(1 0 0) tetragonal Co3Fe surface (I4/mmm, No. 139), thickness t = 5.2 Å by DFT-LDA -> calculated band gap Eg 0.0 eV
hexagonal In3Mg4 (P6_3/m, No. 176), Cu substitutional on Mg (next to 9 In and 3 Mg), on 1 of 16 sublattice sites by PET-MAD-S 1.6 (machine-learned potential) -> energy of substitution 0.7 eV
tau-MnAl (P4/mmm), Cr substituting for Al, 1 in 16 by r²SCAN+rVV10 (remark: doubtful) -> energy of substitution 0.7 eV
tetragonal TiV5W2 (I4/mmm, No. 139), Ta substitutional on Ti, on 1 of 4 sublattice sites by GAM (remark: doubtful: it includes the strain energy of another functional's geometry) -> energy of substitution 0.0 eV
(0 1 0) monoclinic F6In2Ti surface (C2/m, No. 12), thickness t = 7.5 Å by DFT (PBEsol) -> VBM depth below vacuum 6.4 eV
Hf2PtSe3Te3, 2D sheet by HISS+SOC -> calculated largest eigenvalue gap in the neighborhood of the Fermi level 0.878 eV, calculated energy gap between occupied and unoccupied states 0.878 eV
α-MoO3 (Pnma), Ag substituting for Mo, 25% Ag by DFT-LDA -> total spin magnetic moment of the cell 2.978 μB, max. atomic spin moment ms 0.905 μB
(10-11) trigonal MgN2Zn2 surface (P-3m1, No. 164), thickness t = 5.1 Å by DFT (r2SCAN) -> EA 3.3 eV
(1 0 0) tetragonal Co2MoNi surface (I-4m2, No. 119), thickness t = 3.5 Å by SCAN+rVV10 (remark: doubtful: it includes the strain energy of another functional's geometry) -> specific surface energy 2.9 J m-2
trigonal Al8BaCa3 (P3m1, No. 156), Hf substitutional on Ca (next to 12 Al, 3 Ba and 1 Ca), on 1 of 9 sublattice sites by hybrid DFT (HSE06) -> DOS within ~0.4 eV of EF 0.407 states/eV per atom
(1 0 0) tetragonal MoN4Ti4 surface (I4/m, No. 87), thickness t = 9.9 Å by HISS -> calculated band gap Eg 0.0 eV
(0 0 1) orthorhombic CoLaSr surface (Cmcm, No. 63), thickness t = 9.8 Å by r²SCAN+SOC -> WF 2.2 eV